Calculated properties

The reaction GaCl3(g) → GaCl2* + Cl* (dissociative adsorption; GaCl2 goes to the As atom and Cl to the Al atom) at two bonded surface atoms (bare Al and bare As) on clean (110)-oriented AlAs surface (1.36 nm² supercell) was studied in r²SCAN+rVV10 (remark: other bonds change too), where its ZPE contribution to the product energy relative to the separated reactants equals 0.02 eV. The etch step HBr(g) → Br (on 2 W) + H (on 1 W) (HBr splitting its H-Br bond, starting over W and N) on bare tetragonal W2N(001), of the β-Mo2N type (1.46 nm² surface cell) was studied in r²SCAN+rVV10 (remark: the surface is metastable, as it has a lower form), where its ΔE$_{ZPE}$ for the reaction, from isolated reactants to product equals 0.07 eV. The etch step *RuO2 + *O → RuO3(g) (the Ru is an adatom, and takes O from the terrace) on Ru(10-10) with 1.1 O per nm² on its terrace (0.92 nm² cell) was studied in r²SCAN+rVV10 (remark: its electronic state is in doubt; r2SCAN+rVV10's magnetism here may be an artefact), where its ΔZPE of reaction with the products at infinite separation equals -0.04 eV. Within r²SCAN+rVV10, the reaction O-H* + O-TaCl4* → (O)2TaCl3* + HCl (later ligand exchange; following O-H* + TaCl5 → O-TaCl4* + HCl; the grafted Ta is bonded to one O of the surface; one surface proton has also moved) on a-Ta$_{2}$O$_{5}$ surface, OH coverage 4.7 nm⁻² (1.27 nm² surface cell) (remark: may be largely strain; one patch of a glass that a learned potential made) is found to have a ΔZPE of reaction (to separated products) of -0.11 eV. The etch step (*N)2(*NH)SiF + HF(g) + HF(g) → (*N)(*NH)SiF2 + *NH + HF(g) (HF breaking the Si-N back bond (to *N), with a second HF as the proton's relay) on a-Si$_{3}$N$_{4}$ (4.3 F nm⁻², 4.3 NH nm⁻²) (Si center, neighbors before reaction F (1.59 Å), N (1.69 Å), N (1.80 Å) and N (1.84 Å), scission of the 1.80 Å bond, 1.16 nm² cell) was studied in r²SCAN+rVV10 (remark: a ligand bridges two atoms, which the equation doesn't show; its edge-sharing tetrahedra may be unusually reactive; one patch of a glass that a learned potential made; one site of one small amorphous model; the surface is metastable, as it has a lower form), where its ZPE contribution to the overall reaction energy (reactants and products both separated) equals 0.16 eV. Within r²SCAN+rVV10, the etch step *GaF2 + F2(g) → *GaF2-F + F (on 1 P), where F is shared with Ga (F2 splitting its F-F bond; once the site has reacted with 2 F2) on uncovered GaP (110) crystal face (1.25 nm² surface cell) (remark: a surface atom is also pulled from its site) is found to have a ΔZPE_rxn (separated reactants → product) of 0.05 eV. Within r²SCAN+rVV10, the etch step H(g) → H (on its neighbour Si), with the surface's Ge-Si parted (the first reaction of H• near the Ge-Si back bond of (*Si)2(*SiH)GeH) on Si0.5Ge0.5(100)-(2×1), with one H on each dimer atom (near the site: one Si atom starts bonded to Si at 2.35, Ge at 2.38, Ge at 2.40, Ge at 2.41 Å, 1.22 nm² cell) (remark: one random arrangement of the alloy) is found to have a ΔE$_{ZPE}$ for the reaction, from isolated reactants to product of 0.19 eV. Within r²SCAN+rVV10, the etch step O3(g) → O (on 1 S) + O2 (near the surface, with no covalent bond to it) (O3 breaking its O-O bond) on WS$_{2}$ (monolayer) (1.39 nm² surface cell) (remark: its electronic state is in doubt) is found to have a ΔE$_{ZPE}$ for the reaction, from isolated reactants to product of 0.04 eV.